rhombohedral HgZn6S7 in R3m by HSE06 → theoretical band gap 2.01 eV
orthorhombic Cl in Cmce, +2.25% [100] uniaxial strain by QSGW (remark: doubtful: the step to a band edge, which was taken from another method's bands, may not hold here) → theoretical band gap 7.45 eV
tetragonal CrNi12Sn3 in P4/mmm by optPBE-vdW → density of states within about 0.4 eV of the Fermi level 0.819 states/eV per atom, spin polarisation near the Fermi level 26.91 %, largest spin moment on one atom 1.613 μB
tetragonal Zn5In2O8 in I-4m2 by HSE06 → volume 13.6 Å³/atom